First-principles data

Task: estimate the DFT-HSE06 result for the (100) face of tetragonal BaAg2In2 intermetallic [#129] (7.2 Å film).
Answer: density of states within about 0.2 eV of the Fermi level 0.589 states/eV per atom

Task: estimate the EV93 result for a neutral copper-on-aluminum antisite defect (CuAl) (next to 4 Al, 6 Cu and 2 Zr) in monoclinic ZrCu7Al5 intermetallic [#5] (26-atom cell).
Answer: density of states within about 0.4 eV of the Fermi level 0.362 states/eV per atom

Q: What does DFT-r2SCAN give for Hg3Mg6Se4S2Te3 [Cm]?
A: The volume is 28.4 Å³ per atom.

Task: estimate the MACE-MPA-0+D3(BJ) (machine-learned potential) result for orthorhombic AgS2TaO7 [#63].
Answer: bulk modulus 39 GPa

Task: estimate the DFT-r2SCAN result for the (100) surface of Ni7GaAs2 [I4/mmm] (7.2 Å film) (remark: doubtful: the cells may differ in a second way, such as a distortion that only some of them made, so their differences needn't come from the stated change).
Answer: surface energy 1.56 J/m²

Task: estimate the HSE03 result for the (11-20) face of rhombohedral TiV2C2 (titanium vanadium carbide) [#166] (7.3 Å film).
Answer: work function 3.52 eV

Task: estimate the HISS result for the (0001) face of hexagonal MgGa2 intermetallic [#194] (10.2 Å film).
Answer: density of states within about 0.2 eV of the Fermi level 0.265 states/eV per atom

Q: What does DFT-r2SCAN give for the (010) face of orthorhombic Ti2TaRu3 intermetallic [#65] (6.5 Å film)?
A: The density of states within about 0.2 eV of the Fermi level is 0.779 states/eV per atom.

Q: What does MACE-MPA-0 (machine-learned potential) give for L10 PdHg?
A: The shear modulus (Hill average) is 29.69 GPa, the Young's modulus (Hill average) is 81.86 GPa, the elastic constant C11 is 137.6 GPa, the elastic constant C12 is 91.18 GPa, the elastic constant C13 is 106.2 GPa and the elastic constant C33 is 129.1 GPa.

Q: What does SCAN+rVV10 give for monoclinic LuSbI6 [#5]?
A: The electron effective mass is 1.38 electron masses.

Q: What does DFT-HSE06 give for a phosphorus atom occupying a sulfur lattice site (PS) (site 1 of 3) in monoclinic WSn3S5Se3 [#8] (1 in 10) (remark: doubtful: the cell isn't fully relaxed)?
A: The density of states within about 0.4 eV of the Fermi level is 0.189 states/eV per atom.

Task: estimate the PET-OMat-S+D3(BJ) (machine-learned potential) result for the (010) face of orthorhombic BeHgZnTe3 (beryllium mercury zinc telluride) [#44] (4.3 Å film).
Answer: surface energy 0.36 J/m²

Q: What does TM give for the (010) face of monoclinic Cu2HgIn2S5 (copper mercury indium sulfide) [#8] (7.9 Å film)?
A: The electron affinity is 4.36 eV.

Task: estimate the HSE06+D3(BJ) result for a sheet of SnTeS4 [Pmn21] (1 layer).
Answer: computed band gap 1.42 eV

Q: What does DFT-r2SCAN give for a neutral Ni vacancy in HfZrNi4 [F-43m] (24-atom cell, from the pure elements)?
A: The formation energy is 2.63 eV.

Task: estimate the DFT-PBEsol result for a neutral hydrogen self-interstitial (H_i) in trigonal NaAcFeH6 (sodium actinium iron hydride) [#156] (27-atom cell, from the pure elements).
Answer: formation energy 0.33 eV